Task: estimate the r²SCAN result for rhombohedral Rb2MgTe2O6 [R-3m, rhombohedral].
Answer: formation energy -1.7 eV per atom

Task: estimate the r²SCAN result for BaRh3GeB [Cmcm].
Answer: interband ε2 (3 eV) 11 and interband ε2 (5 eV) 6.1

Q: What does HSE give for orthorhombic InBiBa2Se5 [Cmc21, orthorhombic]?
A: The theoretical band gap is 1.8 eV.
Experimentally, InBiBa2Se5 (Cmc21) has a band gap of 1.4 eV.

Task: estimate the r²SCAN result for TlAc2OsO8 [P-1].
Answer: sizes of spin moments (with spin-orbit coupling, Os) 0.34 μB

Q: What does r²SCAN give for tetragonal AuHf [P4/nmm, tetragonal]?
A: The elastic constant (C11) is 206 GPa, the elastic constant (C12) is 130 GPa, the elastic constant (C13) is 122 GPa, the elastic constant (C33) is 216 GPa, the elastic constant (C44) is 83.4 GPa and the elastic constant (C66) is 109 GPa.

Q: What does r²SCAN give for ZrFeCoP2 [I-4m2]?
A: The resistivity times mean free path along worst axis is 17.2 ×10⁻¹⁶ Ω m².

Task: estimate the r²SCAN result for tetragonal ZnCu4Sr2Ge3 [P-4m2, tetragonal].
Answer: shear modulus 38.5 GPa, Young's modulus 99.2 GPa, Poisson ratio 0.29, density 6.47 g/cm³, hydrostatic bulk modulus 78.0 GPa and universal anisotropy index 0.71

Task: estimate the r2SCAN shifted to the HSE06 gap result for monoclinic CdRbAsO4 [P21/m, monoclinic].
Answer: refractive index at long wavelengths 1.70, electronic permittivity 2.89, refractive index at 589 nm 1.72, birefringence at long wavelengths 0.052, birefringence at 589 nm 0.053 and Abbe number 42

Q: What does r2SCAN+rVV10 shifted to the HSE06 gap give for W3MoTe2Se6 [P-6m2]?
A: The refractive index at long wavelengths is 3.61, the electronic permittivity is 13.0, the refractive index at 589 nm is 4.14, the birefringence at long wavelengths is 0.745, the birefringence at 589 nm is 1.014 and the onset of direct absorption at 1 per μm is 1.60 eV.

Task: estimate the r²SCAN result for tetragonal Ni8Mg [I4/mmm, tetragonal].
Answer: interband ε2 (3 eV) 10 and interband ε2 (5 eV) 6.4

Task: estimate the r²SCAN result for Pt6CuSn [P4/mmm].
Answer: bulk modulus 232 GPa

Q: What does r2SCAN + spin-orbit coupling give for rhombohedral CoCaF6 [R-3, rhombohedral]?
A: The spin magnetisation is 0.11 T.

Task: estimate the r2SCAN+rVV10 result for monoclinic TlAsBr3 [C2/m, monoclinic].
Answer: electron density of states mass 1.5 m_e, effective density of conduction states at 300 K 4.8e+19 per cm³, distance to the next conduction band 0.09 eV, hole mass 1.2 m_e, hole density of states mass 2.0 m_e and effective density of valence states at 300 K 7.1e+19 per cm³

Task: estimate the r²SCAN result for trigonal Zn8Ti3Hf [P3m1, trigonal].
Answer: electrons per atom (filled shells, Hf 5d) 3.7, band centre from the Fermi level (filled shells, Hf 5d) -2.00 eV, electrons per atom (filled shells, Ti 3d) 3.1, band centre from the Fermi level (filled shells, Ti 3d) -1.29 eV, electrons per atom (filled shells, Zn 3d) 9.9 and band centre from the Fermi level (filled shells, Zn 3d) -7.54 eV

Task: estimate the r²SCAN result for Zr4Pt [I4/m].
Answer: formation energy -0.4 eV per atom

Task: estimate the r²SCAN result for Y3Pd7Ga4 [C2/m].
Answer: states at the Fermi level 0.41 per eV per atom

Q: What does r2SCAN+rVV10 give for monoclinic YTlNaCl5 [C2/c, monoclinic]?
A: The formation energy is -2.2 eV per atom.

Task: estimate the r2SCAN+rVV10 result for cubic YTlFr2Br6 [Fm-3m, cubic].
Answer: distance to the next valence band 0.87 eV

Task: estimate the r²SCAN result for hexagonal Zn2Cu3Ba [P6/mmm, hexagonal].
Answer: wavelength (dip in reflectance) 480 nm and reflectance (dip in reflectance) 42 %

Task: estimate the r²SCAN result for rhombohedral Au2PdSr [R-3m, rhombohedral].
Answer: bulk modulus 97 GPa

Q: What does r²SCAN give for trigonal CuIr2Mg6 [P-3m1, trigonal]?
A: The states at the Fermi level per eV per atom of its element (Ir 5d) is 0.57 and the states at the Fermi level per eV per atom of its element (Cu 3d) is 0.084.

Task: estimate the r²SCAN result for monoclinic Cu2SiS3.
Answer: elastic constant (C46) -1.8 GPa

Task: estimate the r²SCAN result for orthorhombic Co6WTi [Cmmm, orthorhombic].
Answer: volume 11 Å³ per atom

Q: What does r²SCAN give for tetragonal Ni12NbSi3 [P4/mmm, tetragonal]?
A: The unscreened plasma energy of free electrons is 2.12 eV, the least unscreened plasma energy over polarisations is 1.16 eV, the lowest plasmon is 19.24 eV, the plasmonic quality −ε1/ε2 at 633 nm is 0.27, the sunlight absorbed by an opaque piece is 36 % and the daylight through a 10 nm film is 17 %.